HSE06 hybrid DFT predicts that β-KrF2 (at 1 GPa) has a calculated VBM–CBM gap of 4.7 eV.